Crystal  Symmetry  Functional  Result
CuAs2  P21/c  r2SCAN meta-GGA  second-order elastic constant C46 -7.8 GPa
Sr2Pt3Ga4Ge  P-4m2  r2SCAN meta-GGA  density of states at the Fermi energy 0.47 per eV per atom
Zr2CoCu  Amm2  r2SCAN meta-GGA  total magnetic moment per atom 0.00 μB/atom
Ni2Pd3O8  C2/m  HSE06 hybrid DFT  calculated direct band gap 2.53 eV